Calculated properties

Q: What does DFT-r2SCAN give for heavily antimony-doped GaN (P63mc, 2.78% of the nitrogen replaced, 1.2×10²¹ dopant atoms/cm³) (neutral dopants in a periodic supercell, undoped r2SCAN lattice parameters, without SOC) (remark: not checked against measurements)?
A: The conduction band velocity normalized to the undoped band's at the level one electron per dopant would reach (corrected for the dopant array's band folding) is 0.98, the retained spectral weight (unfolded conduction band, at the level for 1 electron/dopant) is 89 %, the Sb character of the CB (at EF for 1 e⁻ per dopant) is 1.0 % and the projected weight of the undoped conduction band on the atom to be replaced, at the level one electron per dopant would reach is 1.8 %.

Task: estimate the DFT-r2SCAN result for antimony-doped CdTe (F-43m) with a dopant concentration of 4.5×10²⁰ atoms/cm³ (3.12% of the tellurium replaced) (ordered doping with neutral centers, lattice parameters constrained to undoped r2SCAN+rVV10 values, excluding spin-orbit coupling) (remark: not checked against measurements; the mass is rough, as the band is strongly mixed).
Answer: Fermi velocity relative to that of the undoped band, corrected for supercell zone folding 0.99

Q: What does TASK on r2SCAN geometries give for InN (P63mc) with Ge on 1.39% of the In sites (4.5×10²⁰ cm⁻³) (periodic array of neutral dopants, at the undoped r2SCAN lattice, no spin-orbit coupling) (remark: not checked against measurements)?
A: The Fermi velocity relative to that of the undoped band, corrected for supercell zone folding is 1, the Fermi-surface spectral weight of the unfolded band is 98 %, the Ge character of the band at the Fermi surface is 0.6 % and the projected weight of the undoped band on the atom to be replaced, at the Fermi surface is 0.5 %.

Q: What does TASK on r2SCAN geometries give for Ti_Sn-doped Zn2SnO4 (P4122) at 12.5% site fraction, 1.5×10²¹ Ti/cm³ (neutral dopants in a periodic supercell, undoped r2SCAN lattice parameters, without SOC) (remark: not checked against measurements)?
A: The conduction band velocity normalized to the undoped band's at the level one electron per dopant would reach (corrected for the dopant array's band folding) is 0.95, the retained spectral weight (unfolded conduction band, at the level for 1 electron/dopant) is 85 %, the Ti character of the CB (at EF for 1 e⁻ per dopant) is 9.0 % and the projected weight of the undoped conduction band on the atom to be replaced, at the level one electron per dopant would reach is 3.1 %.

Task: estimate the LAK on r2SCAN geometries result for Si-doped GaAlAs2 (P-4m2, 6.25% of Ga sites substituted, 6.8×10²⁰ cm⁻³) (ordered alloy, periodic dopants in charge state q = 0, undoped lattice parameters from r2SCAN, w/o SOC) (remark: not checked against measurements).
Answer: Fermi velocity relative to that of the undoped band, corrected for supercell zone folding 1, Fermi-surface spectral weight of the unfolded band 89 %, Si character of the band at the Fermi surface 7.6 % and projected weight of the undoped band on the atom to be replaced, at the Fermi surface 3.0 %

Q: What does LAK on r2SCAN geometries give for Se-doped InN (P63mc, 1.39% of N sites substituted, 4.5×10²⁰ cm⁻³) (neutral dopants in a periodic supercell, undoped r2SCAN lattice parameters, without SOC) (remark: not checked against measurements)?
A: The Fermi velocity relative to that of the undoped band, corrected for supercell zone folding is 1, the Fermi-surface spectral weight of the unfolded band is 99 %, the Se character of the band at the Fermi surface is 0.5 % and the projected weight of the undoped band on the atom to be replaced, at the Fermi surface is 0.8 %.

Task: estimate the HSE06 on r2SCAN geometries result for wurtzite CdSe (P63mc) with Ga on 6.25% of the Cd sites (1.1×10²¹ cm⁻³) (periodic array of neutral dopants, at the undoped r2SCAN+rVV10 lattice, no spin-orbit coupling) (remark: not checked against measurements; the mass is rough, as the band is strongly mixed).
Answer: Fermi velocity relative to that of the undoped band, corrected for supercell zone folding 1.02

Q: What does HSE06 on r2SCAN geometries give for 3C-SiC (F-43m) with Mg on 3.12% of the C sites (1.5×10²¹ cm⁻³) (periodic array of neutral dopants, at the undoped r2SCAN lattice, site symmetry 3m, no spin-orbit coupling) (remark: not checked against measurements; another form is close in energy, and other methods may prefer it)?
A: The band velocity relative to the undoped band's, corrected for the dopant array's band folding, valence band, at the level one hole per dopant would reach is 0.93, the unfolded VB spectral weight retention at the one-hole-per-dopant level is 72 %, the magnesium share of the valence band at the level one hole per dopant would reach is 0.2 % and the pre-doping valence-band weight on the substituted host atom at the energy reached by one hole per dopant is 2.3 %.

Q: What does r2SCAN on r2SCAN+rVV10 geometries give for O-doped 2H-WSe2 (P63/mmc) with 2.08% of Se sites substituted (6.7×10²⁰ cm⁻³) (layered bulk crystal, periodic neutral dopants, pristine r2SCAN+rVV10 cell, no SOC) (remark: not checked against measurements)?
A: The conduction band velocity normalized to the undoped band's at the level one electron per dopant would reach (corrected for the dopant array's band folding) is 0.96, the retained spectral weight (unfolded conduction band, at the level for 1 electron/dopant) is 91 %, the O character of the CB (at EF for 1 e⁻ per dopant) is 0.2 % and the projected weight of the undoped conduction band on the atom to be replaced, at the level one electron per dopant would reach is 0.5 %.

Task: estimate the DFT-r2SCAN result for GaAs (F-43m) with Sc on 3.12% of the Ga sites (6.9×10²⁰ cm⁻³) (periodic array of neutral dopants, at the undoped r2SCAN lattice, no spin-orbit coupling) (remark: not checked against measurements).
Answer: conduction band velocity normalized to the undoped band's at the level one electron per dopant would reach (corrected for the dopant array's band folding) 0.87, retained spectral weight (unfolded conduction band, at the level for 1 electron/dopant) 67 %, Sc character of the CB (at EF for 1 e⁻ per dopant) 12 % and projected weight of the undoped conduction band on the atom to be replaced, at the level one electron per dopant would reach 1.9 %

Q: What does TASK on r2SCAN geometries give for R3m InGaZnO4 with B substituted for 6.25% of the Ga atoms (7.7×10²⁰ cm⁻³) (Ga/Zn layer-ordered crystal, periodic neutral dopants on Cs sites, pristine r2SCAN cell, no SOC) (remark: not checked against measurements)?
A: The conduction band velocity normalized to the undoped band's at the level one electron per dopant would reach (corrected for the dopant array's band folding) is 0.99, the retained spectral weight (unfolded conduction band, at the level for 1 electron/dopant) is 94 %, the B character of the CB (at EF for 1 e⁻ per dopant) is 0.5 % and the projected weight of the undoped conduction band on the atom to be replaced, at the level one electron per dopant would reach is 1.1 %.

Q: What does HSE06 on r2SCAN geometries give for Tl-doped 4H-SiC (P6₃mc, 1.56% of Si sites substituted, 7.6×10²⁰ cm⁻³) (neutral impurity under periodic boundary conditions, hexagonal-layer site surrounded by 4 C, site-symmetry group 3m, cell held at the undoped r2SCAN lattice, without spin-orbit coupling) (remark: not checked against measurements; another form is close in energy, and other methods may prefer it)?
A: The band velocity relative to the undoped band's, corrected for the dopant array's band folding, valence band, at the level one hole per dopant would reach is 0.87, the unfolded VB spectral weight retention at the one-hole-per-dopant level is 61 %, the thallium share of the valence band at the level one hole per dopant would reach is 4.5 % and the pre-doping valence-band weight on the substituted host atom at the energy reached by one hole per dopant is 0.4 %.